{"compound": "tetragonal CsHI2", "space_group": "#140", "method": "PBEsol+D3(BJ)", "electron effective mass m* [m0]": 0.68}